Calculated properties

harmonic transition-state theory on RPBE//rev-vdW-DF2 gives I transfer to the surface (MoI4* → MoI3* + I*) on the Si-terminated (112) slab of tetragonal MoSi2 with a preadsorbed Mo layer of 19.4 atoms nm⁻² (simulation cell of 1.24 nm² in the surface plane) (remark: the barrier may be too high, as the path starts above the reactants' lowest state; the surface itself rearranges; the layer rearranges into a lower form than its reference; only an estimate, as no saddle converged; may be too fast, as any rise to the separated fragments isn't counted; further bonds break past the saddle) a log10 of the reaction probability per collision from the gas (300 °C) of 0.0.

harmonic transition-state theory on r2SCAN+rVV10//rev-vdW-DF2 predicts that the reaction Ru(Me-amd)2(CO)2* → Ru(Me-amd)2(CO)* + CO* on Ru(10-15) precovered with 5.9 Si per nm² (1.69 nm² cell, Me-amd: N,N'-dimethylacetamidinate) (remark: the same calculation in rev-vdW-DF2 missed its lab check on clean surfaces' barriers; no saddle, as the path falls straight to the products; may be too fast, as any rise to the separated fragments isn't counted) has a log10 of the reaction probability per collision from the gas (300 °C) of 0.0.

harmonic transition-state theory on RPBE//rev-vdW-DF2 gives the decomposition of TiBr4* into TiBr3* and Br* over Si-terminated C54 TiSi2(111) with CH3 preadsorbed at 8.8 × 10¹⁴ cm⁻² (simulation cell of 1.36 nm² in the surface plane) (remark: the surface itself rearranges; the layer rearranges into a higher form than its reference, and a lower one may exist; may include a further rebuilding of the surface; may be too fast, as any rise to the separated fragments isn't counted) a log10 of the reaction probability per collision from the gas (300 °C, if the layer doesn't block it) of -27.0.

harmonic transition-state theory on rev-vdW-DF2 predicts that the reaction MoBr4* → MoBr3* + Br* on Si-terminated Mo3Si(110) precovered with 3.7 N(CH3)2 per nm² (1.35 nm² cell) (remark: this method missed its lab check on clean surfaces' barriers; the layer rearranges into a higher form than its reference, and a lower one may exist; the search may have missed a lower arrangement of the layer; any barrier to entering the layer is left out; may be too fast, as any rise to the separated fragments isn't counted) has a log10 of the reaction probability per collision from the gas (300 °C, if the layer doesn't block it) of 0.0.

harmonic transition-state theory on r2SCAN+rVV10//rev-vdW-DF2 predicts that the surface reaction CH3CH2OH(ads) → CH3CH2O(ads) + H(ads) on Cp-covered Mo(110) (2.3 Cp nm⁻²) (simulation cell of 1.75 nm² in the surface plane) (remark: the same calculation in rev-vdW-DF2 missed its lab check on clean surfaces' barriers; any barrier to entering the layer is left out) has a log10 of the reaction probability per collision from the gas (300 °C, if the layer doesn't block it) of 0.0.

harmonic transition-state theory on r2SCAN+rVV10//rev-vdW-DF2 predicts that the reaction NH3* → NH2* + H* on Ir(211) precovered with 1.6 acac per nm² (1.82 nm² cell, acac: acetylacetonate) (remark: the same calculation in rev-vdW-DF2 missed its lab check on clean surfaces' barriers; the layer has a lower arrangement that the search missed; counts from the reactant's rearranged layer; the search may have missed a lower arrangement of the layer; any barrier to entering the layer is left out) has a log10 of the reaction probability per collision from the gas (300 °C, if the layer doesn't block it) of 0.0.

harmonic transition-state theory on RPBE//rev-vdW-DF2 predicts that the reaction Rh(C2H4)2(acac)* → Rh(C2H4)(acac)* + C2H4* on Rh(211) precovered with 7.3 CO per nm² (1.78 nm² cell, acac: acetylacetonate) (remark: the barrier may be far too high, as the path may not begin at the reactant's lowest pose; a lower path may have been missed; DFT didn't follow the whole path; may be too fast, as any rise to the separated fragments isn't counted) has a log10 of the reaction probability per collision from the gas (300 °C, if the layer doesn't block it) of -43.0.

harmonic transition-state theory on optB88-vdW//rev-vdW-DF2 gives the fragmentation of surface-bound Al(CH3)2Cl into Al(CH3)Cl and CH3 adsorbates on Al-terminated Al3Ti(110) after preadsorption of 15.0 × 10¹⁴ F atoms/cm² (simulation cell of 1.4 nm² in the surface plane) (remark: the same calculation in rev-vdW-DF2 missed its lab check on clean surfaces' barriers; the layer has a lower arrangement that the search missed; the barrier may be too high, as the path starts above the reactants' lowest state; the surface itself rearranges; the layer rearranges into a higher form than its reference, and a lower one may exist; may include a further rebuilding of the surface; may be too fast, as any rise to the separated fragments isn't counted) a log10 of the reaction probability per collision from the gas (300 °C, if the layer doesn't block it) of -7.6.

harmonic transition-state theory on optB88-vdW//rev-vdW-DF2 gives dissociation of adsorbed Cu(hfac)(cod) into adsorbed Cu(cyclo[CCH2CH2CHCHCH2CH2CH])(hfac) and adsorbed H on Al-terminated θ-CuAl2(001) carrying 3.8 preadsorbed CH3 per nm² (1.83 nm² cell, cod: 1,5-cyclooctadiene, hfac: hexafluoroacetylacetonate) (remark: the same calculation in rev-vdW-DF2 missed its lab check on clean surfaces' barriers; the surface itself rearranges; the search may have missed a lower arrangement of the layer; the barrier may be too low, as DFT didn't follow the whole path; may be too fast, as any rise to the separated fragments isn't counted) a log10 of the reaction probability per collision from the gas (300 °C, if the layer doesn't block it) of 0.0.

harmonic transition-state theory on optB88-vdW//rev-vdW-DF2 predicts that the reaction Ni(dmap)2* → Ni(CH3N(CH3)CH2C(CH3)O)(dmap)* + H* on Al/Ni-terminated NiAl(110) precovered with 2.4 CH3 per nm² (1.64 nm² cell, dmap: 1-dimethylamino-2-propoxide) (remark: the same calculation in rev-vdW-DF2 missed its lab check on clean surfaces' barriers; any barrier to entering the layer is left out; may be too fast, as any rise to the separated fragments isn't counted) has a log10 of the reaction probability per collision from the gas (300 °C, if the layer doesn't block it) of 0.0.

harmonic transition-state theory on RPBE//rev-vdW-DF2 gives the reaction RuO4* → RuO3* + O* on Ru/Si-terminated CsCl-type RuSi(110) precovered with 14.4 Si per nm² (0.97 nm² cell) (remark: the surface itself rearranges; the barrier may be far too high, as the top wasn't joined to the reactant; no saddle, as the path falls straight to the products; may be too fast, as any rise to the separated fragments isn't counted; further bonds break past the saddle) a log10 of the reaction probability per collision from the gas (300 °C) of 0.0.

harmonic transition-state theory on r2SCAN+rVV10//rev-vdW-DF2 gives SiH3CH3* → SiH2CH3* + H* over Ni/Si-terminated NiSi(111) carrying 1.9 dmap/nm² (1.54 nm² cell, dmap: 1-dimethylamino-2-propoxide) (remark: the same calculation in rev-vdW-DF2 missed its lab check on clean surfaces' barriers; the layer has a lower arrangement that the search missed; the saddle has no imaginary mode on a rigid slab; the barrier may be too low, as DFT didn't follow the whole path; any barrier to entering the layer is left out) a log10 of the reaction probability per collision from the gas (300 °C, if the layer doesn't block it) of -0.7.

harmonic transition-state theory on RPBE//rev-vdW-DF2 predicts that the reaction SiH3CH3* → SiH2CH3* + H* on Si-terminated CoSi2(111) precovered with 0.7 iPr-dad per nm² (1.49 nm² cell, iPr-dad: 1,4-diisopropyl-1,4-diazabutadiene) (remark: any barrier to entering the layer is left out; DFT didn't follow the whole path; an earlier saddle may be higher) has a log10 of the reaction probability per collision from the gas (300 °C, if the layer doesn't block it) of -7.5.

harmonic transition-state theory on optB88-vdW//rev-vdW-DF2 predicts that the reaction Co(acac)3* → Co(acac)2* + acac* on Co/Si-terminated CoSi(100) precovered with 2.6 CH3 per nm² (1.56 nm² cell, acac: acetylacetonate) (remark: the same calculation in rev-vdW-DF2 missed its lab check on clean surfaces' barriers; the surface itself rearranges; any barrier to entering the layer is left out; DFT didn't follow the whole path; an earlier saddle may be higher; may be too fast, as any rise to the separated fragments isn't counted) has a log10 of the reaction probability per collision from the gas (300 °C, if the layer doesn't block it) of -0.8.

harmonic transition-state theory on RPBE//rev-vdW-DF2 gives the reaction Rh(CH2CHCH2)(CO)2* → Rh(CH2CCH2)(CO)2* + H* on Si-terminated MnP-type RhSi(011) (axes b < a < c) precovered with 3.8 N(CH3)2 per nm² (simulation cell of 1.58 nm² in the surface plane) (remark: the barrier may be too low, as DFT didn't follow the whole path; may be too fast, as any rise to the separated fragments isn't counted) a log10 of the reaction probability per collision from the gas (300 °C, if the layer doesn't block it) of -28.8.

harmonic transition-state theory on r2SCAN+rVV10//rev-vdW-DF2 gives the elementary step RuH2(PF3)4* → RuH(PF3)4* + H* on RuAl(100) (Al termination) with CH3 pre-adsorbed at 2.5 per nm² (simulation cell of 1.61 nm² in the surface plane) (remark: the same calculation in rev-vdW-DF2 missed its lab check on clean surfaces' barriers; any barrier to entering the layer is left out; only an estimate, as no saddle converged; may be too fast, as any rise to the separated fragments isn't counted) a log10 of the reaction probability per collision from the gas (300 °C, if the layer doesn't block it) of -0.5.